Simulation summary

B2 RhIn (+1% biaxial strain in the (110) plane) was studied in AM05, where its DOS near E<sub>F</sub> (about ±0.2 eV) equals 0.589 states/eV per atom, its average band velocity magnitude at E<sub>F</sub> equals 3.885 10⁵ m/s, its strain energy per atom equals 2.015 meV atom⁻¹ and its mean biaxial stress (tension positive) equals 2.222 GPa.

NbNi<sub>2</sub>Al (space group P4/mmm) was studied in OFR2, where its DOS near E<sub>F</sub> (about ±0.2 eV) equals 0.681 states/eV per atom.

Within GGA-PBEsol, TiVAl (space group I4mm) (on the lattice of CoVAl) is found to have a DOS near E<sub>F</sub> (about ±0.2 eV) of 1.341 states/eV per atom, an average band velocity magnitude at E<sub>F</sub> of 1.898 10⁵ m/s, a spin polarisation near the Fermi level of 10.67 % and a largest local magnetic moment (spin contribution) of 0.153 μ_B.

Within r²SCAN, ScV<sub>2</sub> (space group P6/mmm) is found to have a DOS near E<sub>F</sub> (about ±0.2 eV) of 0.809 states/eV per atom, an average band velocity magnitude at E<sub>F</sub> of 3.193 10⁵ m/s, a modulus of rigidity (Hill average) of 50.58 GPa, an E<sub>Hill</sub> of 133.5 GPa, an elastic constant C<sub>11</sub> of 203.8 GPa and an elastic constant C<sub>12</sub> of 105.0 GPa.

η2-AlCu (space group C2/m) was studied in LDA, where its DOS near E<sub>F</sub> (about ±0.2 eV) equals 0.209 states/eV per atom.

La<sub>2</sub>Rh<sub>4</sub>FeP<sub>3</sub> (space group P-4m2) was studied in AM05, where its DOS near E<sub>F</sub> (about ±0.2 eV) equals 0.601 states/eV per atom, its spin polarisation near the Fermi level equals -8.01 % and its largest local magnetic moment (spin contribution) equals 2.662 μ_B.

Cd2WNbN4 (space group P-6m2, #187) (at a pressure of 7.5 GPa) was studied in WC, where its DOS near E<sub>F</sub> (about ±0.2 eV) equals 0.348 states/eV per atom.

TiNi<sub>5</sub> (space group C2/m) was studied in TM, where its DOS near E<sub>F</sub> (about ±0.2 eV) equals 1.055 states/eV per atom.

AgCu3Sn3 (space group I4mm) was studied in GGA-PBEsol, where its DOS near E<sub>F</sub> (about ±0.2 eV) equals 0.382 states/eV per atom.

ScCoC<sub>2</sub> (space group P4/nmm) was studied in r²SCAN, where its DOS near E<sub>F</sub> (about ±0.2 eV) equals 0.137 states/eV per atom.

TaPt2Ni (space group I4/mmm) was studied in GGA-PBEsol, where its DOS near E<sub>F</sub> (about ±0.2 eV) equals 0.416 states/eV per atom and its average band velocity magnitude at E<sub>F</sub> equals 4.907 10⁵ m/s.

A two-dimensional crystal of VF<sub>3</sub> was studied in GGA-PBEsol, where its DOS near E<sub>F</sub> (about ±0.2 eV) equals 0.870 states/eV per atom, its spin polarisation near the Fermi level equals 100 % and its largest local magnetic moment (spin contribution) equals 1.541 μ_B.